GGA-PBEsol predicts that the band of the Zr-O stretch of OH bonded to Zr (mixed with the motion of the slab's own bonds; one mode per cell) at the reacting site after the step Zr-O-H* + HfCl4 → Zr-O-HfCl3* + HCl (earlier: ZrCl4 binds at O-H and loses Cl as HCl, then H2O replaces the grafted group's Cl with OH, releasing HCl (three times)) on SiO₂(101) (α-cristobalite, 4.9 single silanols/nm²) (1.6 nm² surface cell) (remark: the product may have lower forms) has a mean internuclear distance r of the bonds taking part in the stretch of 1.972 Å. GGA-PBEsol predicts that the band of the C-C stretch of CH bonded to two C and Ru (mixed with the skeletal bend at Ru bonded to two C and 9 Ru; the 2nd highest in wavenumber of 3 such; one mode per cell) at the reacting site before the step C5H5* → C5H4* + H* (earlier: Cp is adsorbed alone) on Ru(0001) (clean) (1.0 nm² surface cell) has a mean internuclear distance r of the bonds taking part in the stretch of 1.465 Å. rev-vdW-DF2 predicts that the band of the Ga-C stretch of CH3 bonded to Ga and Mo (one mode per cell) at the reacting site after the step GaMe3 → GaMe2* + Me* on bare Mo(110) (1.1 nm² cell) (remark: the product may have lower forms) has a mean internuclear distance r of the bonds taking part in the stretch of 2.071 Å. r²SCAN+rVV10 predicts that the band of the O-H stretch of hydrogen-bonded OH bonded to Si (one mode per cell) at the reacting site after the step O-H* + HfCl4 → O-HfCl3* + HCl on (111) face of silicon with one OH grafted onto each outermost silicon atom (1.2 nm² surface cell) (remark: an idealized termination; the product may have lower forms) has a mean internuclear distance r of the bonds taking part in the stretch of 0.974 Å, an interatomic force constant along the bond axis, from the Cartesian Hessian of 43.8 eV/Å² and a hydrogen-to-chlorine distance in the hydrogen bond of 2.30 Å. r²SCAN+rVV10 predicts that the band of the Hf-Cl stretch of Cl bonded to Hf (the lower in wavenumber of 2 such; one mode per cell) at the reacting site before the step O-H* + O-HfCl3* → (O)2HfCl2* + HCl (earlier: HfCl4 binds at O-H and loses Cl as HCl) on amorphous InGaZnO₄ surface model (OH coverage = 6.9 nm⁻²) (1.2 nm² surface cell) (remark: one small patch, and a learned potential made the glass) has a mean internuclear distance r of the bonds taking part in the stretch of 2.425 Å and an interatomic force constant along the bond axis, from the Cartesian Hessian of 8.4 eV/Å². GGA-PBEsol predicts that the band of the symmetric N-H stretch of hydrogen-bonded NH2 bonded to Si (2 modes per cell) at the reacting site before the step N-H* + SiMe3(NMe2) → N-SiMe3* + HNMe2 on β-Si₃N₄(10-10) surface terminated with 4.5 NH₂ and 4.5 NH per nm² (1.3 nm² surface cell) has a mean internuclear distance r of the bonds taking part in the stretch of 1.032 Å. r²SCAN+rVV10 gives the band of the O-H stretch of hydrogen-bonded OH bonded to two Hf (2 modes per cell) at the reacting site before the step O-H* + MoF6 → O-MoF5* + HF on hydroxyl-terminated monoclinic HfO₂(-111) with 2.3 terminal and 2.3 bridged OH per nm² (1.3 nm² surface cell) (remark: other bonds also changed, which the equation doesn't show) a mean internuclear distance r of the bonds taking part in the stretch of 0.997 Å, an interatomic force constant along the bond axis, from the Cartesian Hessian of 34.0 eV/Å² and a hydrogen-to-oxygen distance in the hydrogen bond of 1.73 Å. r²SCAN+rVV10 predicts that the band of the antisymmetric Si-C stretch of CH3 bonded to Si (mixed with the rock of CH3 bonded to Si; 2 modes per cell) at the reacting site after the step SiHMe3 → SiMe3* + H* on bare Ir(111) (1.0 nm² cell) (remark: the product may have lower forms) has a mean internuclear distance r of the bonds taking part in the stretch of 1.881 Å, an interatomic force constant along the bond axis, from the Cartesian Hessian of 13.5 eV/Å² and a relative contribution of the named vibration to the band of 52 %. rev-vdW-DF2 predicts that the band of the symmetric C-H stretch of CH3 bonded to Si (2 modes per cell) at the reacting site after the step SiMe3Cl → SiMe3* + Cl* on bare α-Al2O3(0001) (1.4 nm² cell) (remark: other bonds also changed, which the equation doesn't show; the product may have lower forms) has a mean internuclear distance r of the bonds taking part in the stretch of 1.103 Å.